Calculated properties

HSE06 run on α-GeSe (Pnma), interstitial Li finished: distance from the Li atom to its nearest neighbour, Se (charge +1) = 2.44 Å